First-principles data

formula; space group; case; method; result
Ag1 Cu4 Y1; F-43m; -; HSE06; ΔEf -0.23 eV atom⁻¹
Ge1 Mg1 N2; R-3m; under uniaxial strain of -1% in the [11-20] direction; PET-OMAD-S (machine-learned potential); "total energy per atom referenced to zero strain 1.233 meV per atom; tension-positive uniaxial stress -4.273 GPa"